Computed values

BiSc2Se(10-11) (R-3m), half a plane of Se termination above Sc | r²SCAN | outward relaxation of surface Se atoms relative to the slab center -0.12 Å
GdTl(100) (P4/mmm), half a plane of Gd termination above Tl | r²SCAN | outward relaxation of surface Gd atoms relative to the slab center -0.25 Å
C4H7N8NaO3(100) (P-1), H termination above HON | r²SCAN+rVV10 | outward relaxation of surface H atoms relative to the slab center -0.47 Å
Sn2Te5(001) (C2/m), half a plane of Te termination above Te and Sn | r²SCAN+rVV10 | outward relaxation of surface Te atoms relative to the slab center 0.19 Å